tetragonal Rb2PdCl4 [P4/mmm] | HSEsol | computed minimum direct energy gap: 3.34 eV | volumetric mass density: 3.11 g/cc | energy above the lowest-energy combination of other phases: -54 meV atom⁻¹
trigonal Tl2PtAs2S6 [P-3] | HSE06 | computed minimum direct energy gap: 1.83 eV
orthorhombic W3CoB3 [Cmcm] | PBE | magnetization M: 0.0 μ_B/atom
orthorhombic Ra3BaCo4O12 [Pmm2] | r2SCAN+U | volumetric mass density: 7.46 g/cc | energy above the lowest-energy combination of other phases: 2 meV atom⁻¹
CsCl-type NdHg | r2SCAN (remark: 4f levels left out) | computed band gap: 0.0 eV
cubic YbPt [Pm-3m] | r2SCAN | volumetric mass density: 15.01 g/cc | energy above the lowest-energy combination of other phases: 32 meV atom⁻¹ | atomisation energy per atom: 5.02 eV atom⁻¹ | density of states at the Fermi energy: 2.22 per eV per atom
rhombohedral Na3LaI3Br3 [R3] | r2SCAN+rVV10 | formation energy per atom: -1.7 eV atom⁻¹
orthorhombic BaMnSbAs [Imm2] | r2SCAN | volume: 28 Å³ per atom